First-principles data

With DD-PBE0 on HSE06 geometries, we obtain for a pair made of interstitial N and interstitial N (N_i–N_i) in GaN (gallium nitride) (charge +1, spin 1/2, about C1 symmetry, nucleus: Ga with 4 N at 1.91 to 1.95 Å, 2.73 Å from the atom with the most spin) a ⁶⁹Ga nuclear quadrupole coupling eQV_zz/h of 14.3 MHz and a net unpaired spin inside the atomic Voronoi polyhedron of 0.014 electrons.